Simulation summary

r2SCAN+U predicts that Ni4V2O9 [P-3c1, trigonal] has a shear modulus of 73 GPa and a Young's modulus of 194 GPa. r2SCAN gives ytterbium(II) bromide (YbBr2) [Fm-3m, cubic] a shear modulus of 11 GPa and a Young's modulus of 31 GPa. r2SCAN+rVV10 gives orthorhombic palladium disulfide a shear modulus of 27 GPa and a Young's modulus of 69 GPa. r2SCAN gives Sc6IrO12 [R-3, rhombohedral] a shear modulus of 77 GPa and a Young's modulus of 201 GPa. r2SCAN gives Th5Pd2 [C2/c] a shear modulus of 21 GPa and a Young's modulus of 57 GPa. r2SCAN predicts that defect chalcopyrite cadmium gallium telluride has a shear modulus of 18 GPa and a Young's modulus of 44 GPa. r2SCAN+rVV10 gives Zr3Ti2Ge3 [P63/mcm] a shear modulus of 88 GPa and a Young's modulus of 219 GPa. r2SCAN gives ordered FeGa0.2Al0.8 [P4/mmm, tetragonal] a shear modulus of 80 GPa and a Young's modulus of 203 GPa. r2SCAN+rVV10 predicts that Na2Mg3F8 [C2/m, monoclinic] has a shear modulus of 26 GPa and a Young's modulus of 67 GPa. r2SCAN predicts that LuAuO2 [R-3m, rhombohedral] has a shear modulus of 32 GPa and a Young's modulus of 89 GPa. r2SCAN+U gives NaNiCo3O8 [C2/m, monoclinic] a shear modulus of 41 GPa and a Young's modulus of 101 GPa. r2SCAN gives Sc3Ir2 [P-3m1, trigonal] a shear modulus of 43 GPa and a Young's modulus of 115 GPa.